Calculated properties

formula & case & functional & remark & initial-state Zn 1s binding-energy shift (relative to its element's mean in the defect-free film) [eV] & initial-state Zn 1s binding-energy shift (relative to the same atom without the defect) [eV] \\
\hline
amorphous InGaZnO4 of low density (5.53 g/cm³) & Zn atom (neighbours O at 1.93, 1.98, 2.06 and 2.13 Å; nearest metal Zn at 2.80 Å; 3.3 Å from the defect) at interstitial H (charge +1; as a hydroxyl; nearest metals In at 2.5 Å, Zn at 2.6 Å, Zn at 2.8 Å, Ga at 2.9 Å and Zn at 3.2 Å) & DFT-r2SCAN & not checked against measurements; a learned potential made the glass; without the cell's charged background, about 0.2 eV higher per unit of positive charge; with the core hole its sign may differ & 0.65 & -0.46 \\